First-principles data

vacuum-separated ZrO2 (101) slab containing 8 cation planes and constructed from the non-centrosymmetric orthorhombic structure (space group Pca2_1), c-axis polarization, 3 HF added to each side of the slab, in-plane cell area 37 Å² / one-shot HSE06 on r2SCAN+rVV10 orbitals and geometries (remark: not checked against measurements; it may have no barrier to the lower form; sensitive to the arrangement of H; only metastable; the k-mesh can miss a band edge) / bulk-referenced electron affinity (positive polarization face): 0.90 eV / χ (bulk CBM, P⁻ surface): 3.12 eV
vacuum-separated HfO2 (001) slab containing 3 cation planes and constructed from the non-centrosymmetric orthorhombic structure (space group Pca2_1), bulk polarization along c, pristine surfaces / one-shot HSE06 on r2SCAN+rVV10 orbitals and geometries (remark: not checked against measurements; it may have no barrier to the lower form; only metastable; the k-mesh can miss a band edge) / bulk-referenced electron affinity (positive polarization face): 0.84 eV / χ (bulk CBM, P⁻ surface): 3.46 eV
vacuum-separated Hf0.5Zr0.5O2 (110) slab containing 8 cation planes and constructed from the non-centrosymmetric orthorhombic structure (space group Pca2_1), 1 HCl adsorbed for every 37 Å² of each face, alternately stacked Hf and Zr planes, polar direction parallel to c / r2SCAN+rVV10 (remark: not checked against measurements; sensitive to the arrangement of H; the k-mesh can miss a band edge) / χ (bulk CBM, two-surface average): 3.54 eV